When Fm-3m RbI(110) on R-3m RbTmO2(10-14) is calculated with r2SCAN+rVV10, the separation work is 0.419 J/m², the shortest interatomic distance across the interface is 2.89 angstrom and the interfacial dipole energy is 0.556 eV.